According to PBE0@PBE, the (11-20) surface of KInS2 (R-3m) (5.9 Å film) has a computed band gap of 3.44 eV.
At the HSE03 level, trigonal Si₃Ge₂Sn (11-20) (P3m1) (6.0 Å film with H-terminated surfaces) shows an ionization energy of 5.03 eV.
At the DFT (PBE) level, tetragonal IrCuAl₄ (100) (I422) (thickness t = 12.2 Å) shows a surface energy of 1.48 J/m².
At the HSE06 hybrid DFT level, trigonal Al₂AsBi (11-20) (P3m1) (thickness t = 8.5 Å) shows a computed band gap of 1.50 eV.
According to DFT (PBEsol), tetragonal LaNi₂P₂ (I4/mmm) has a density of states within about 0.4 eV of the Fermi level of 0.432 states/eV per atom.
According to DFT (PBEsol), a slab cut parallel to the (010) plane of NiCu₅ (ca. 11 Å thick, outermost copper exchanged for silver) has a density of states within about 0.2 eV of the Fermi level of 0.383 states/eV per atom.
According to PBE+D3, Ba3Zn3AsPTeO14 (P3) has an electron effective mass of 0.57 electron masses.
According to DFT (PBEsol), a neutral Ga antisite on the In site in rhombohedral ScInGa₂O₆ (R3) (40-atom supercell, elemental reference states) has a formation energy of -0.48 eV.